DFT results

We ran r²SCAN on cubic KIrHg$_{3}$ in Pm$\bar{3}$m, #221 and found that its net magnetic moment is 0.0 μB per atom.

When rhombohedral Al$_{3}$RhO$_{6}$ in R$\bar{3}$, #148 is calculated with r2SCAN+rVV10, the net magnetic moment is 0.0 μB per atom.